compound	symmetry	system	method	remark	average electron effective mass [m_0]
CsKAgGaF₆	#216	-	GGA-PBE	-	0.46
rock-salt NaF	#225	-	GGA-PBE	-	0.57
Sb₂SeTe₂	#160	-	r²SCAN+D3(BJ)	-	0.11
Cd₆SeSTe₄	#8	-	GGA-PBE	doubtful: the gap is so narrow that the bands may be inverted	0.05
ScAlSi₂O₇	#5	-	GGA-PBEsol	-	1.50
CrOCl	#59	-	rVV10	-	1.38
KAgBr₂	#164	-	r²SCAN	-	0.32
Mg₂SiGeAs₄	#82	-	GGA-PBEsol	doubtful	0.11
MgSn₅O₆	#25	-	r²SCAN+D3(BJ)	doubtful: the gap is so narrow that the bands may be inverted	0.37
rhombohedral WS₂	-	-	revTPSS	-	0.57
In₂AlGaO₆	#146	-	r²SCAN	-	0.25
Rb₂Au₂ICl₅	#1	-	GGA-PBEsol	-	0.15
La₄ScAlLu₂O₁₂	#8	-	GGA-PBEsol	-	2.40
Mg2SiGeO6	R3	-	GGA-PBE	-	0.42
BiSbSeTe₂	#10	2D sheet, 1 layer	optB88-vdW	-	0.10
Hf2ZrSi3N8	P1	-	GGA-PBEsol	-	1.02